Within DFT (r2SCAN), trigonal CN2Zr6 [P-31m, trigonal] is found to have a first-neighbor distance r(Zr–N) of 2.28 Å and a first-neighbor distance r(Zr–C) of 2.30 Å.